Simulation summary

Task: estimate the r2SCAN result for a (332)-oriented Mn₂Be surface (I4/mcm).
Answer: WF 4.2 eV

Task: estimate the r2SCAN result for a (0001)-oriented WOs₃ surface (P6₃/mmc).
Answer: WF 5.0 eV